First-principles data

Sr$_4$MoAlO$_8$ in Cmmm, neutral interstitial Mo, simulation box of 28 atoms by HSE06 (remark: doubtful: differences from other cells or methods may come from unequal k-meshes, smearings or other settings) -> maximum atom-resolved spin moment 2.219 μ_B
rock salt SrO, As dopant on an O site, 1/16 substitution by r²SCAN -> maximum atom-resolved spin moment 0.331 μ_B
spinel Ni$_2$GeO$_4$ by r²SCAN+rVV10 -> maximum atom-resolved spin moment 1.677 μ_B; vs experiment: ordered moment 2.2 μB (spinel, for Ni, neutron diffraction)
Tl2MnSnCl6 in R-3, (11-20) surface, 14.8 Å film by HSE12 (remark: not the ground state; doubtful: the result may have an error that comes from the set-up or the analysis) -> maximum atom-resolved spin moment 4.581 μ_B
LiMnF4 in P21/c, (001) surface, 13.1 Å film by r²SCAN+rVV10 -> maximum atom-resolved spin moment 3.416 μ_B
Nb3ReSe8 in Cm by r²SCAN+D3(BJ) -> maximum atom-resolved spin moment 0.537 μ_B
KOsOBr$_4$, Ba dopant on a K site in a sheet, 1/4 substitution by HSE06 -> maximum atom-resolved spin moment 0.109 μ_B
RbErO$_2$ in R$\bar{3}$m by PBEsol -> maximum atom-resolved spin moment 2.858 μ_B
hexagonal Gd$_2$O$_3$ in P$\bar{3}$m1, (11$\bar{2}$0) surface plane, 5.6 Å thick layer by HSE06 -> maximum atom-resolved spin moment 6.928 μ_B
L12-ordered Fe$_3$Pt by HSE06 -> maximum atom-resolved spin moment 3.314 μ_B; vs experiment: ordered moment 2.7 μB (Cu3Au type, for Fe, 4.2 K, atomically ordered)
BaSr$_3$TiCoO$_8$ in Amm2 by r²SCAN -> maximum atom-resolved spin moment 0.826 μ_B
Ca$_6$VS$_8$ in Fm$\bar{3}$m by HSE06 -> maximum atom-resolved spin moment 1.138 μ_B